Ag2PbHfO4 (#164) was studied in r2SCAN meta-GGA, where its electronic DOS in a window of about ±0.2 eV centered on the Fermi energy equals 0.425 states/eV per atom.